Simulation summary

## H-terminated Ge(100)-(2×1) (one H per dimer atom) vs. a-SiO₂ (4.1 OH/nm²), initial uptake of SiCl4 with no inhibitor, P_prec = 10 Pa
transition-state theory on optB88-vdW//r²SCAN+rVV10 (no better than guessing on published processes) results
remark: r2SCAN+rVV10 missed its lab check on sticking probabilities; first steps on ideal surfaces, not a film's selectivity; one patch of a glass that a learned potential made; the limits are for a further step that takes 1 s or no time; the reference surface relaxed to a lower form; the slab has a lower form; this approach missed its lab check on selectivity
lower limit of log10 of the uptake rate on H-terminated Ge over that on SiO2 (400 °C): -4.1
lower limit of log10 of the uptake rate on H-terminated Ge over that on SiO2 (500 °C): -3.5
lower limit of log10 of the uptake rate on H-terminated Ge over that on SiO2 (600 °C): -2.9
upper limit of log10 of the uptake rate on H-terminated Ge over that on SiO2 (400 °C): -2.4
upper limit of log10 of the uptake rate on H-terminated Ge over that on SiO2 (500 °C): -2.0
upper limit of log10 of the uptake rate on H-terminated Ge over that on SiO2 (600 °C): -1.6